Calculated properties

- α-alumina, interstitial C, at the global minimum of its migration energy profile: r2SCAN meta-GGA (remark: depends on the cell's size; a rival form or path lies close; not checked against measurements) lowest eigenvalue of the elastic dipole tensor in charge state +4, with the Fermi level at the VBM (positive for lattice expansion) 0.7 eV, intermediate principal component of the defect elastic dipole in charge state +4, Fermi energy at the valence-band maximum, positive for a defect that expands the host 0.7 eV, highest principal component of the elastic dipole tensor, P_max (charge state +4, Fermi level at the valence band maximum, positive for expansion of the host) 60.2 eV
- 4H-silicon carbide, P-Ti pair (P(Si)–Ti(Si)), lowest-energy structure taken separately for each charge: DD-r2SCAN (remark: not checked against measurements) P_min (q = 0), lowest principal value of the elastic dipole tensor P_ij (P > 0 for expansion) 1.4 eV, intermediate eigenvalue of the elastic dipole tensor in charge state 0 (positive for lattice expansion) 6.8 eV, P_1 in the 0 charge state (elastic dipole principal values ordered P_1 ≥ P_2 ≥ P_3, positive for dilatation of the crystal) 12.1 eV
- w-aluminum nitride, S-vacancy pair (S(N)–V(N)), lowest-energy structure taken separately for each charge: HSE06 hybrid DFT (remark: not checked against measurements) P_min (q = 0), lowest principal value of the elastic dipole tensor P_ij (P > 0 for expansion) 12.2 eV, intermediate eigenvalue of the elastic dipole tensor in charge state 0 (positive for lattice expansion) 13.3 eV, P_1 in the 0 charge state (elastic dipole principal values ordered P_1 ≥ P_2 ≥ P_3, positive for dilatation of the crystal) 26.5 eV
- baddeleyite-type hafnium oxide, Lu-vacancy pair (Lu(Hf)–V(O)), lowest-energy structure taken separately for each charge: HSE06 hybrid DFT (remark: the supercell may bias an open shell's anisotropy; not checked against measurements) P_min (q = 0), lowest principal value of the elastic dipole tensor P_ij (P > 0 for expansion) 2.2 eV, intermediate eigenvalue of the elastic dipole tensor in charge state 0 (positive for lattice expansion) 2.4 eV, P_1 in the 0 charge state (elastic dipole principal values ordered P_1 ≥ P_2 ≥ P_3, positive for dilatation of the crystal) 5.6 eV